* Ru(0001)-p(2×2)-O (θ = 1/4, hcp sites), surface Ru atom (bonded to H, O and 9 Ru; 1.2 Å below the adsorbate-free surface's top heavy atom) beside reacted PhSH (split into C6H5S (on O and Ru) and H (on Ru)), surface coverage 0.99 nm⁻²: r2SCAN+rVV10 (remark: other products may be lower) bond length Ru-H 1.87 Å, bond length Ru-O 1.94 Å, shortest bond length Ru-Ru 2.54 Å, longest bond length Ru-Ru 2.88 Å